Calculated properties

With r²SCAN's bands fitted to HSE06's (with spin-orbit coupling), we obtain for RbTlCu2O2 (P-4m2) (temperature: 300, bands: hse06, carriers: holes, doping: 19) an Eg used (HSE06+SOC) of 2.02 eV.

Calculations on monoclinic SSe₈ (C2, #5) with r²SCAN's bands fitted to HSE06's (with spin-orbit coupling) yield an Eg used (HSE06+SOC) of 1.69 eV.

Calculations on monoclinic GePbSn₂Te₄ (Cm, #8) (temperature: 600, bands: hse06, carriers: electrons, doping: 19) with r²SCAN's bands fitted to HSE06's (with spin-orbit coupling) yield an Eg used (HSE06+SOC) of 0.40 eV.

Calculations on tetragonal AsGaO₄ (I4₁md, #109) (temperature: 300, bands: hse06, carriers: electrons, doping: 19) with r²SCAN's bands fitted to HSE06's (with spin-orbit coupling) yield an Eg used (HSE06+SOC) of 2.39 eV.

Calculations on monoclinic Ca₂O₈W₃ (Cm, #8) with r²SCAN's bands fitted to HSE06's (with spin-orbit coupling) yield an Eg used (HSE06+SOC) of 1.96 eV.

With r²SCAN's bands fitted to HSE06's (with spin-orbit coupling), we obtain for trigonal Br₉Cs₃Sb₂ (P-3m1, #164) (temperature: 300, bands: hse06, carriers: holes, doping: 19) an Eg used (HSE06+SOC) of 2.24 eV.

Calculations on cubic Ge₆Sn₁₇ (I-43m, #217) (temperature: 300, bands: hse06, carriers: holes, doping: 19) with r²SCAN's bands fitted to HSE06's (with spin-orbit coupling) yield an Eg used (HSE06+SOC) of 1.12 eV.

With r²SCAN's bands fitted to HSE06's (with spin-orbit coupling), we obtain for half-Heusler PbPdZr (temperature: 900, bands: hse06, carriers: electrons, doping: 19) an Eg used (HSE06+SOC) of 0.48 eV.

Calculations on tetragonal La₂MoO₆ (I4₁/acd, #142) with r²SCAN's bands fitted to HSE06's (with spin-orbit coupling) yield an Eg used (HSE06+SOC) of 4.00 eV.

Calculations on monoclinic BaCd₂Li₂NaSb₄Y (P2₁/m, #11) (temperature: 600, bands: hse06, carriers: electrons, doping: 19) with r²SCAN's bands fitted to HSE06's (with spin-orbit coupling) yield an Eg used (HSE06+SOC) of 0.52 eV.

With r²SCAN's bands fitted to HSE06's (with spin-orbit coupling), we obtain for orthorhombic CuHfS₃Tl (Cmcm, #63) (temperature: 900, bands: hse06, carriers: holes, doping: 19) an Eg used (HSE06+SOC) of 1.74 eV.